DFT (r2SCAN) gives Si: silicon with 1 C and 2 N added, and 1 Si removed, structure 59ce4a an energy change from the start of -0.63 eV.